First-principles data

| Compound | Space group | System | Theory | Result |
|---|---|---|---|---|
| zinc metastannate (ZnSnO3) | R3c, #161 | (0001)-plane biaxial strain: +3% | PET-OMAD-S (machine-learned potential) | strain energy Es 19.77 meV per atom; mean in-plane stress σ∥ (positive = tensile) 9.368 GPa |
| TaNbO5 | Pm, #6 | (001)-plane biaxial strain: +2.4% | PET-OMAD-S (machine-learned potential) | strain energy Es 21.23 meV per atom; mean in-plane stress σ∥ (positive = tensile) 10.01 GPa |
| Ga2PSb | P-4m2 | +1% biaxial strain in the (001) plane | PBE+D4 | strain energy Es 1.563 meV per atom; mean in-plane stress σ∥ (positive = tensile) 0.991 GPa |
| zinc-blende GaN | F-43m | +1.5% uniaxial strain along [111] | MACE-MPA-0+D3(BJ) (machine-learned potential) | strain energy Es 2.747 meV per atom; uniaxial stress (+ tensile, − compressive) 5.171 GPa |
| CuSnO2 | - | freestanding sheet, in-plane uniaxial ε = -0.8%, ⊥ shortest lattice translation | DFT (PBEsol) | strain energy Es 0.548 meV per atom; uniaxial stress (tension positive) -0.507 N/m |
| ordered GaTe0.25Se0.75 | P3m1, #156 | [1-100]–[0001] shear strain: +2.25% | PET-OMat-S+D3(BJ) (machine-learned potential) | strain energy Es 0.347 meV per atom; shear stress 0.195 GPa |
| PbSi5C3Ge3 | P3m1, #156 | +2.25% strain along the [1-100] axis, no transverse cell relaxation | MACE-MPA-0 (machine-learned potential) | strain energy Es 3.530 meV per atom; uniaxial stress (+ tensile, − compressive) 2.897 GPa |
| YSc4N5 | Immm, #71 | (100)-plane biaxial strain: -3%, cell clamped out of plane | PET-MAD-S 1.6 (machine-learned potential) | strain energy Es 33.99 meV per atom; mean in-plane stress σ∥ (positive = tensile) -16.32 GPa |